Simulation summary

Calculations on WCo2Ir4Ga (P4/mmm) with r²SCAN yield a magnetic moment of 0.00 μB per atom. With r²SCAN, we obtain for the lithium rhodium hydride LiRhH3 (No. 194) an average volume per atom of 8.5 Å³ per atom. With HSE, we obtain for HfMnCsAsS2 (No. 63) a calculated minimum vertical gap between the valence and conduction bands of 0.92 eV. With PBE+U, we obtain for the lanthanum manganese iron oxide La3Mn2Fe3O12 (No. 146) a calculated density of 6.16 g/cm³. With an optimally tuned hybrid with spin-orbit coupling, we obtain for Pt3S2Cl2 (No. 71) a calculated bandgap energy of 1.78 eV. Calculations on As2Cl4F6 (No. 85) with r²SCAN+D4 yield a calculated density of 2.95 g/cm³ and a decomposition energy (negative if stable) of -74 meV per atom. Calculations on cubic zinc sulphide with the Wannier-Mott model (on r²SCAN's masses and permittivity) yield a calculated exciton binding energy E_b accounted for in the optical band gap of 0.06 eV. Calculations on the sodium lanthanum bromide Na3LaBr6 (No. 146) with r²SCAN+rVV10 yield a magnetic moment of 0.00 μB per atom.